[r2SCAN with semicore states] a-InGaZnO4 obtained at a quenching rate of 3 K ps⁻¹, In atom (bonded to 6 O at 2.04 to 2.54 Å), melt-quench model no. 8, without defects (remark: such values missed their lab check, which had only other elements; a learned potential made the glass): ¹¹⁵In NMR quadrupolar coupling parameter C_Q = 397 MHz